Calculated properties

formula & symmetry & case & method & result \\
\hline
Ru$_{2}$ZnIn$_{4}$Sn & P4$_{2}$/m & temperature: 600, bands: hse06, carriers: holes, doping: 19 & AMSET without the carriers' screening of phonons (r2SCAN's bands fitted to HSE06's, with spin-orbit coupling) & AMSET thermopower at 600 K for 10¹⁹ cm⁻³ hole doping 386 μV K⁻¹; AMSET-calculated p-type power factor maximized over carrier concentration at 600 K 37.8 μW/(cm K²); p-type PF_max (AMSET, best axis, 600 K) 49.2 μW/(cm K²); AMSET p-type PF_best/PF_worst at 600 K and the optimal doping for the best axis 1.5; ZT_max (p-type, T = 600 K, κ$_{ph}$ assumed) 1.26 \\
NaPb$_{4}$LaSe$_{6}$ & I4$_{1}$/amd & temperature: 600, bands: hse06, carriers: holes, doping: 19 & AMSET without the carriers' screening of phonons (r2SCAN's bands fitted to HSE06's, with spin-orbit coupling) & AMSET thermopower at 600 K for 10¹⁹ cm⁻³ hole doping 340 μV K⁻¹; AMSET-calculated p-type power factor maximized over carrier concentration at 600 K 11.5 μW/(cm K²); p-type PF_max (AMSET, best axis, 600 K) 17.1 μW/(cm K²); AMSET p-type PF_best/PF_worst at 600 K and the optimal doping for the best axis 87.0; ZT_max (p-type, T = 600 K, κ$_{ph}$ assumed) 0.50 \\
ordered HgAs$_{0.5}$P$_{1.5}$ & P2$_{1}$ & temperature: 600, bands: hse06, carriers: holes, doping: 19 & AMSET without the carriers' screening of phonons (r2SCAN's bands fitted to HSE06's, with spin-orbit coupling) & AMSET thermopower at 600 K for 10¹⁹ cm⁻³ hole doping 415 μV K⁻¹; AMSET-calculated p-type power factor maximized over carrier concentration at 600 K 23.6 μW/(cm K²); p-type PF_max (AMSET, best axis, 600 K) 29.6 μW/(cm K²); AMSET p-type PF_best/PF_worst at 600 K and the optimal doping for the best axis 1.7; ZT_max (p-type, T = 600 K, κ$_{ph}$ assumed) 0.88 \\
CuTeSeBr & P2$_{1}$/c & temperature: 600, bands: hse06, carriers: holes, doping: 19 & AMSET without the carriers' screening of phonons (r2SCAN's bands fitted to HSE06's, with spin-orbit coupling) & AMSET thermopower at 600 K for 10¹⁹ cm⁻³ hole doping 587 μV K⁻¹; AMSET-calculated p-type power factor maximized over carrier concentration at 600 K 8.0 μW/(cm K²); p-type PF_max (AMSET, best axis, 600 K) 12.8 μW/(cm K²); AMSET p-type PF_best/PF_worst at 600 K and the optimal doping for the best axis 2.8; ZT_max (p-type, T = 600 K, κ$_{ph}$ assumed) 0.41 \\
CuAgAsP$_{3}$ & P2$_{1}$/c & - & AMSET without the carriers' screening of phonons (r2SCAN's bands fitted to HSE06's, with spin-orbit coupling) & AMSET thermopower at 600 K for 10¹⁹ cm⁻³ hole doping 392 μV K⁻¹; hole POP scattering rate at 600 K (undoped crystal) 25.7 per ps \\
copper antimony ditelluride (CuSbTe$_{2}$) & Pnma & temperature: 600, bands: hse06, carriers: holes, doping: 19 & AMSET without the carriers' screening of phonons (r2SCAN's bands fitted to HSE06's, with spin-orbit coupling) & AMSET thermopower at 600 K for 10¹⁹ cm⁻³ hole doping 433 μV K⁻¹; AMSET-calculated p-type power factor maximized over carrier concentration at 600 K 15.0 μW/(cm K²); p-type PF_max (AMSET, best axis, 600 K) 29.3 μW/(cm K²); AMSET p-type PF_best/PF_worst at 600 K and the optimal doping for the best axis 3.7; ZT_max (p-type, T = 600 K, κ$_{ph}$ assumed) 0.64 \\
CdZnAsP & P2$_{1}$2$_{1}$2$_{1}$ & temperature: 600, bands: hse06, carriers: holes, doping: 19 & AMSET without the carriers' screening of phonons (r2SCAN's bands fitted to HSE06's, with spin-orbit coupling) & AMSET thermopower at 600 K for 10¹⁹ cm⁻³ hole doping 323 μV K⁻¹; AMSET-calculated p-type power factor maximized over carrier concentration at 600 K 21.8 μW/(cm K²); p-type PF_max (AMSET, best axis, 600 K) 26.2 μW/(cm K²); AMSET p-type PF_best/PF_worst at 600 K and the optimal doping for the best axis 1.5; ZT_max (p-type, T = 600 K, κ$_{ph}$ assumed) 0.74 \\
Ba$_{2}$CeThAs$_{4}$ & Imma & temperature: 600, bands: hse06, carriers: holes, doping: 19 & AMSET without the carriers' screening of phonons (r2SCAN's bands fitted to HSE06's, with spin-orbit coupling) & AMSET thermopower at 600 K for 10¹⁹ cm⁻³ hole doping 410 μV K⁻¹; AMSET-calculated p-type power factor maximized over carrier concentration at 600 K 19.4 μW/(cm K²); p-type PF_max (AMSET, best axis, 600 K) 24.7 μW/(cm K²); AMSET p-type PF_best/PF_worst at 600 K and the optimal doping for the best axis 1.6; ZT_max (p-type, T = 600 K, κ$_{ph}$ assumed) 0.63 \\